First-principles data

orthorhombic Sc2S3(001) covered by orthorhombic Gd3NbO7(100) by r2SCAN+rVV10 -> work of separation W_sep 2.33 J/m², shortest interfacial contact distance 2.01 angstrom
amorphous SiO2/largely crystalline HfO2 with an oxide layer whose cations are 50% Ca and 50% Y by r2SCAN meta-GGA (remark: a learned potential made the glass) -> ΔVT -0.735 V, added stack thickness Δt 2.305 angstrom, formation energy E_f per cation (crystalline oxide reference) -0.374 eV